[HSE] SbO(PO4) (C2/c): calculated minimum direct band gap = 4.94 eV
[r2SCAN, against HSE06's band edges] gallium aluminum phosphide Ga3AlP4 (P-43m), cobalt substitutional on gallium (CoGa): donor depth below Ec = 2.06 eV, acceptor ionization energy = 0.61 eV, ionization energy of the deepest defect level, measured from the nearer band edge = 0.61 eV
[r2SCAN+rVV10] (021) ZrSi2-type HfSi2 surface: E_surf = 1.6 J/m^2
[r2SCAN+rVV10] calcium nickel silver boride CaNi3AgB (P6/mmm): volume = 13 Å^3/atom
[HSE] AgPS (I-4): calculated bandgap energy = 2.2 eV
[r²SCAN] Nb2NiSi2 (C2/m): volume = 14 Å^3/atom
[r2SCAN, over all directions] bismuth indium telluride Bi2In4Te9 (P21/m): me* = 0.33 m_0
[r²SCAN] Zr2SiSb3 (P-4m2): Wulff shape elongation = 1, flatness of the Wulff polyhedron = 1.26, percentage area of the main crystallographic form in the equilibrium habit = 32 %, average surface energy of the equilibrium crystal shape = 1.01 J/m^2, formation energy E_f of 5 nm NPs = -0.453 eV atom⁻¹, sphericity of the equilibrium crystal shape = 0.94
[r²SCAN] hafnium carbide Hf6C5 (C2/m), nitrogen in an interstitial position (N_i): N binding energy (one added atom) = 3.87 eV, ΔV_rel(N_i) = -2.3 Å^3, M_tot(host cell + one N atom) − M_tot(host cell) = 0.00 μ_B
[HSE] yttrium zinc scandium oxide YZn8Sc15O32 (R-3m): density = 4.43 g cm⁻³, formation energy with respect to competing phases = 48 meV per atom
[r2SCAN+rVV10] La2Ir2Sn (C2/c): volume = 23 Å^3/atom
[HSE] magnesium aluminum hydride MgAl2H8 (P-3m1): calculated minimum direct band gap = 6.17 eV